When a shorted capacitor of wurtzite Al0.67Sc0.33N (0001) between Pt(111) electrodes (8 cation planes thick, ordered alloy with zigzag chains of the rarer cation, fcc Pt strained to fit the film, abrupt single-domain model, with 1/3 N removed for each outermost cation at its top interface, polarized away from the top interface, at the interface that the polarization points toward) is calculated with r2SCAN+rVV10 (remark: not checked against measurements), the d(outermost film cations–first electrode plane) is 2.41 angstrom, the vertical buckling in the electrode's terminating layer at the interface is 0.08 angstrom, the QTAIM charge per unit area on the closer half of the electrode is -5.35 e/nm², the average Bader charge of the film's outermost N atoms is -2.18 e and the maximum vertical offset Δz of the film's N from its outermost cations (positive toward the electrode) is -0.48 angstrom.